Simulation summary

Ir4Sb4Te3S in R3
functional: HSE06
mean electron effective mass: 0.44 m_e

CaPb2Te3 (10-10) in P-3m1, film 11.8 angstroms in thickness
functional: HISS
ionization energy: 5.46 eV

SrAg4 in I4/mmm
functional: LDA
computed band gap: 0.00 eV

clinopyroxene CaZnGe2O6 in C2/c
functional: BLYP
computed widest gap near the Fermi level: 2.739 eV
computed gap between filled and empty levels: 2.739 eV

Pd8AuSn6 in R-3, neutral V_Sn, 30 atoms per supercell
functional: HSE06
density of states within about 0.4 eV of the Fermi level: 0.338 states/eV per atom

Cu2I3 in Cc, Hg_Cu (site 2 of 2), substitution level 1/12
functional: r²SCAN
density of states within about 0.4 eV of the Fermi level: 0.808 states/eV per atom

Pb2SeTe in Pmn21, (100) surface, 9.1 Å film
functional: PBEsol
surface energy: 0.30 J/m2

Hf3RhCo2 in P4/mmm
functional: MVS
remark: doubtful
largest spin moment on one atom: 1.447 μB

TiV2NbO8 in Cmm2, W_Nb, substitution level 1/4
functional: HSE06
density of states within about 0.4 eV of the Fermi level: 0.000 states/eV per atom
net spin moment of the cell: 13 μB
largest spin moment on one atom: 1.629 μB

KScRu2O6 in Imm2
functional: PBEsol
computed band gap: 0.00 eV

FePt3Ga (010) in C2/c, film 14.5 angstroms in thickness
functional: SevenNet-0 (machine-learned potential)
surface energy: 1.38 J/m2

Sr5Sn2 (001) in C2/c, film 12.6 angstroms in thickness
functional: PET-OMat-S (machine-learned potential)
surface energy: 0.50 J/m2

CrRu5Si4 in P4/mmm
functional: PET-OMat-S (machine-learned potential)
remark: not the ground state
bulk modulus: 237 GPa

MgAg2SnSe4 in I-42m
functional: HSE06
remark: doubtful
computed widest gap near the Fermi level: 1.024 eV

CaZrN2 in R-3m, neutral V_N, 28-atom cell, μi = μi(pure element)
functional: PET-OMAD-S (machine-learned potential)
formation energy: 3.65 eV

PtAu3 in P-6m2
functional: r²SCAN
density of states within about 0.2 eV of the Fermi level: 0.352 states/eV per atom
mean Fermi velocity: 9.804 10⁵ m/s